Computed values

HSE06 predicts that a two-dimensional (2D) nanosheet of SrSbSe2Br has a calculated band gap of 0.00 eV.
rSCAN predicts that monoclinic Na3Y3Se5S (Cm, No. 8) (at 2 GPa) has a calculated smallest direct gap of 2.700 eV.
r2SCAN+D3(BJ) predicts that MgSn3O4 (P4mm) (on the lattice of CdSn3O4) has an electron effective mass of 0.44 electron masses.
PBE predicts that 211 MAX phase Nb2AlC (at 3 GPa) has a lattice constant a of 3.100 Å, a lattice constant c of 13.87 Å, a density of 6.471 g/cm³, a mean distance to the nearest neighbour of 2.348 Å, a shortest distance from C to its first shell of neighbours of 2.179 Å and a longest distance from C to its first shell of neighbours of 2.179 Å. In the lab, Nb2AlC (P63/mmc) at ambient pressure shows a = 3.107, c = 13.888 Å (polycrystal, aluminium-poor samples) and a density of 6.5 g/cm³.
PBEsol predicts that y-YDS has a static dielectric constant of 9.9.
optB88-vdW predicts that Mg4STe3 (P-4m2) (+1.5% biaxial strain in the (001) plane) has an energy relative to the unstrained cell of 1.609 meV/atom and a mean in-plane stress, positive in tension of 0.539 GPa.
HSE06 predicts that monoclinic Sc2In3AlN6 (Pm, No. 6) (under uniaxial strain of -1% in the [100] direction) has a calculated smallest direct gap of 2.925 eV.
GFN1-xTB (tight binding) gives trigonal In2Ga2As3P (P3m1, No. 156) (+3% isotropic strain within the (10-10) plane) a volume of 25.7 Å³ per atom.
PET-OMat-S (machine-learned potential) gives tetragonal RuIr2Si6 (I4/mmm, No. 139) a formation energy of -0.43 eV per atom.
PBE+U predicts that orthorhombic Fe5Zn3Cr4O16 (C222, No. 21) has a formation energy of -1.99 eV per atom.
HSE06@PBE gives monoclinic ordered Sn0.25Si0.75O2 (P2/m, No. 10) a calculated band gap of 4.65 eV.
PET-OMAD-S (machine-learned potential) predicts that cubic NaLiSiH6 (F-43m, No. 216) has a volume of 9.6 Å³ per atom.
BLYP gives tetragonal ordered Rb0.5Li0.5Au (P4/mmm, No. 123) (at 2 GPa) a volume of 23.8 Å³ per atom.
PBEsol predicts that Ag5Ti2F13 (C2/m) (+1.5% biaxial strain in the (001) plane) has an energy relative to the unstrained cell of 1.388 meV/atom and a mean in-plane stress, positive in tension of 1.133 GPa.
PBE predicts that tetragonal Fe5B2Si (I4/mcm, No. 140) has a volume of 9.8 Å³ per atom.
PBE gives monoclinic SbB2N3 (Cm, No. 8) (in the AlB2N3 lattice) (remark: doubtful: the result may have an error that comes from the set-up or the analysis) a mean distance from the Sb site to its first shell of neighbours of 2.142 Å.
HSE06 gives rhombohedral CuGaAsCl (R3m, No. 160) a calculated band gap of 0.00 eV.
PBEsol predicts that rhombohedral CoMnO3 (R-3, No. 148) (-1.6% isotropic strain within the (0001) plane) (remark: not the ground state) has a magnetic moment of 1.15 μB per atom. As measured, unstrained CoMnO3 (ilmenite, R-3) has a saturation moment per atom of 0.144 μB (extrapolated to 0 K and infinite field).
MACE-MPA-0+D3(BJ) (machine-learned potential) predicts that trigonal YLuAl2O6 (P-3m1, No. 164) (-0.8% isotropic strain within the (10-10) plane) has a volume of 11.4 Å³ per atom.
SevenNet-0 (machine-learned potential) gives trigonal Na3ClI2 (P-3m1, No. 164) ((0001) biaxial strain, ε_∥ = +3%, ε_⊥ = 0) an energy relative to the unstrained cell of 6.438 meV/atom and a mean in-plane stress, positive in tension of 1.013 GPa.
LAK predicts that LaSbIn2O6 (P-3m1) has a calculated band gap of 1.07 eV.
PBEsol+SOC predicts that a sheet of GaSe has a calculated smallest direct gap of 2.149 eV.
PBE predicts that cubic Li8MgMn3Ni4 (P-43m, No. 215) has a formation energy of 0.08 eV per atom.
PBEsol gives tetragonal CrAuZn2 (P4/mmm, No. 123) (remark: not the ground state) a volume of 14.6 Å³ per atom.